Within r2SCAN with semicore states, an In atom (bonded to 6 O at 2.11 to 2.27 Å) in a-In-Ga-O (cation ratio In:Ga = 3:1) (no defects, quench #5) (remark: such values missed their lab check, which had only other elements; a learned potential made the glass) is found to have a ¹¹⁵In NQCC (C_Q) of 172 MHz.
An In atom (bonded to 6 O; to 7 O without the defect; 3.67 Å from the defect) at interstitial H (charge -1; as H on metal; nearest metals Ga at 1.6 Å, Zn at 2.6 Å, Ga at 2.8 Å, Zn at 2.9 Å and In at 3.0 Å) in In-Ga-Zn oxide (amorphous, 1:2:1 metal atomic ratio) was studied in LAK on r2SCAN geometries (remark: such values missed their lab check, which had only other elements; a learned potential made the glass; usually not the lowest form at this charge; includes a lasting rearrangement of the glass; the sign means little, as η is near 1), where its ¹¹⁵In NQCC (C_Q) equals 207 MHz.